First-principles data

- amorphous Ga-Zn oxide (Ga:Zn = 5:1), O atom (bonded to 3 Ga; 2.99 Å from the defect) (the higher in coupling of 2 such) at interstitial H (charge -1; as H on metal; nearest metals Ga at 1.6 Å, Zn at 1.9 Å, Ga at 3.0 Å, Ga at 3.2 Å and Ga at 3.2 Å): LAK on r2SCAN geometries (remark: such values missed their lab check; a learned potential made the glass; usually not the lowest form at this charge) C_Q(¹⁷O) 4.20 MHz
- indium gallium oxide (amorphous, 1 In per 5 Ga), O atom (bonded to 3 Ga; 2.67 Å from the defect) at an O vacancy (charge +2; the missing O was bonded to 1 In and 2 Ga; nearest metals In at 1.9 Å, Ga at 2.0 Å, Ga at 2.6 Å, Ga at 2.7 Å and In at 3.3 Å): LAK on r2SCAN geometries (remark: such values missed their lab check; a learned potential made the glass; includes a lasting rearrangement of the glass) C_Q(¹⁷O) 5.35 MHz
- amorphous indium gallium zinc oxide with an atomic ratio of In:Ga:Zn = 2:1:3, O atom (bonded to 3 In; 3.21 Å from the defect) at an O vacancy (charge 0; the missing O was bonded to 2 In and 2 Zn; nearest metals In at 1.6 Å, Zn at 1.8 Å, In at 2.3 Å, Zn at 2.5 Å and Zn at 3.4 Å): r²SCAN (remark: such values missed their lab check; a learned potential made the glass) C_Q(¹⁷O) 4.66 MHz, EFG asymmetry parameter η 0.20
- gallium zinc oxide (amorphous, 1 Ga per 5 Zn), O atom (bonded to 4 Zn; 2.63 Å from the defect) at an O vacancy holding one H (charge -1; as H on metal; the missing O was bonded to 4 Zn; nearest metals Zn at 1.6 Å, Zn at 1.8 Å, Zn at 2.1 Å, Zn at 2.3 Å and Zn at 3.1 Å): LAK on r2SCAN geometries (remark: such values missed their lab check; a learned potential made the glass; it may ionize in a larger cell; metals trap two of the electrons, and in HSE06 such forms are almost never as stable as charge +1) C_Q(¹⁷O) 2.44 MHz
- amorphous indium gallium zinc oxide with an atomic ratio of In:Ga:Zn = 3:1:1, O atom (bonded to 1 In, 1 Ga and 1 Zn at 1.87 to 2.13 Å), defect-free, quenched sample 7: r2SCAN with semicore states (remark: such values missed their lab check; a learned potential made the glass) C_Q(¹⁷O) 4.28 MHz
- indium gallium oxide (amorphous, 2 In per 1 Ga), O atom (bonded to 1 In and 2 Ga; 3.96 Å from the defect) at interstitial H (charge +1; as a hydroxyl; nearest metals Ga at 2.6 Å, In at 2.7 Å, In at 2.8 Å, In at 2.8 Å and Ga at 3.1 Å): r²SCAN (remark: such values missed their lab check; a learned potential made the glass) C_Q(¹⁷O) 3.12 MHz, EFG asymmetry parameter η 0.87
- amorphous In-Ga oxide (In:Ga = 1:2), O atom (bonded to 2 In and 2 Ga; 2.92 Å from the defect) at interstitial H (charge -1; as H on metal; nearest metals Ga at 1.6 Å, In at 2.5 Å, Ga at 2.7 Å, Ga at 2.8 Å and In at 3.5 Å): r²SCAN (remark: such values missed their lab check; a learned potential made the glass; usually not the lowest form at this charge; includes a lasting rearrangement of the glass) C_Q(¹⁷O) 3.84 MHz, EFG asymmetry parameter η 0.38
- amorphous indium gallium zinc oxide with an atomic ratio of In:Ga:Zn = 1:4:1, O atom (bonded to 2 In, 1 Ga and 1 Zn; 3.00 Å from the defect) at an O vacancy holding one H (charge +1; as H on metal; the missing O was bonded to 1 In, 2 Ga and 1 Zn; nearest metals Ga at 1.8 Å, In at 2.3 Å, Ga at 2.8 Å, Zn at 2.9 Å and Zn at 3.2 Å): HSE06 on r2SCAN geometries (remark: such values missed their lab check; a learned potential made the glass) C_Q(¹⁷O) 1.40 MHz
- indium zinc oxide (amorphous, 1 In per 3 Zn), O atom (bonded to 2 In and 1 Zn; to 3 In and 1 Zn without the defect; 1.34 Å from the defect) at interstitial H (charge +1; as a hydroxyl; nearest metals Zn at 2.4 Å, Zn at 2.5 Å, In at 2.6 Å, In at 2.7 Å and In at 2.7 Å): HSE06 on r2SCAN geometries (remark: such values missed their lab check; a learned potential made the glass) C_Q(¹⁷O) 3.54 MHz
- gallium zinc oxide (amorphous, 2 Ga per 1 Zn), O atom (bonded to 2 Ga and 1 Zn at 1.81 to 1.92 Å), defect-free, quenched sample 5: r2SCAN with semicore states (remark: such values missed their lab check; a learned potential made the glass) C_Q(¹⁷O) 5.32 MHz
- indium zinc oxide (amorphous, 2 In per 1 Zn), O atom (bonded to 2 In and 2 Zn at 1.87 to 2.26 Å), defect-free, quenched sample 6: LAK on r2SCAN geometries (remark: such values missed their lab check; a learned potential made the glass) C_Q(¹⁷O) -2.26 MHz
- amorphous indium gallium zinc oxide with an atomic ratio of In:Ga:Zn = 1:3:6, O atom (bonded to 1 In and 3 Zn; 2.87 Å from the defect) at an O vacancy (charge +2; the missing O was bonded to 2 Ga and 1 Zn; nearest metals Ga at 2.0 Å, Zn at 2.5 Å, Zn at 3.1 Å, Ga at 3.2 Å and Zn at 3.4 Å): r²SCAN (remark: such values missed their lab check; a learned potential made the glass; includes a lasting rearrangement of the glass) C_Q(¹⁷O) -1.86 MHz, EFG asymmetry parameter η 0.36
- amorphous In-Ga-Zn oxide (In:Ga:Zn = 3:1:2), O atom (bonded to 3 In and 1 Zn; 2.70 Å from the defect) at an O vacancy with one H 2.3 Å away (charge -1; as H on metal; the missing O was bonded to 3 In and 1 Ga; the metals nearest to the vacant site are Ga at 1.8 Å, In at 2.1 Å, In at 2.3 Å, In at 2.7 Å and Zn at 3.0 Å): r²SCAN (remark: such values missed their lab check; a learned potential made the glass; the structure isn't a minimum in HSE06; it may ionize in a larger cell; metals trap two of the electrons, and in HSE06 such forms are almost never as stable as charge +1) C_Q(¹⁷O) 1.83 MHz, EFG asymmetry parameter η 0.53